B2 IrAl, under an applied pressure of 10 GPa
functional: PET-OMAD-S (machine-learned potential)
cell volume per atom: 13 Å³ per atom